1. Zr3PdNi3P4 (Pm), on the lattice of Zr3PdNi3As4: HSE06 calculated band gap 0.00 eV
2. Y2MnZrS6 (R3), +1.6% equibiaxial strain in (10-10), other strain components zero: PBEsol+DMFT largest lasting moment of a d shell in the paramagnet 4.787 μB, largest instantaneous moment of a d shell 4.809 μB
3. B6P5As (Cm), under +2.25% shear between [001] and [010]: evGW@r2SCAN calculated smallest direct gap 2.204 eV
4. Cd2HgSSe2 (P-3m1): AM05 formation energy -0.40 eV/atom